Task: estimate the DFT (PBEsol) result for antiperovskite Ca3NTl.
Answer: average volume per atom 23.2 Å^3/atom